DFT results

Ir at an interstitial site in GaN (net spin 1 μB at charge +2 and 0 μB at charge +1) was studied in DD-r²SCAN (remark: one charge is never the lowest (negative U)), where its transition level above valence band (+2/+1) equals 1.18 eV and its transition level below conduction band (+2/+1) equals 2.51 eV.
SiMe3(NMe2) adsorbed on amorphous SiO2 with 2.1 OSiMe3 and 2.1 OH per nm² (coverage 0.69 per nm², intact) was studied in r²SCAN+rVV10 (remark: one small patch, and a learned potential made the glass; the surface is metastable, as it has a lower form), where its deformation energy of the surface equals 0.48 eV, its deformation energy of the adsorbate equals 0.10 eV, its interaction energy of the deformed adsorbate and surface equals -1.18 eV and its nonlocal dispersion term of the adsorption energy equals -0.53 eV.
FeTaP (space group Pnma, orthorhombic) (r2SCAN structure, axes b < a < c) was studied in DFT (r2SCAN), where its ballistic conductance per area (across the (111) plane) equals 0.208 ×10¹⁵ S/m².
A Zn atom (neighbours O at 1.88, 1.98 and 2.01 Å; H at 1.61 Å; nearest metal Zn at 3.15 Å; 1.61 Å from the defect) at an O vacancy holding one H (charge +1; as H on metal; the missing O was bonded to 1 Ga and 3 Zn; nearest metals Zn at 1.7 Å, Zn at 1.8 Å, Zn at 2.6 Å, Ga at 3.2 Å and Ga at 3.2 Å) in Ga-Zn-O in the amorphous phase (Ga:Zn at. ratio 1:1) was studied in HSE06 ΔSCF on r²SCAN geometries (remark: not checked against measurements; a learned potential made the glass; includes a lasting rearrangement of the glass; without the cell's charged background, about 0.2 eV higher per unit of positive charge), where its core-level Zn 2p binding-energy shift (relative to its element's mean in the defect-free film) equals 0.11 eV.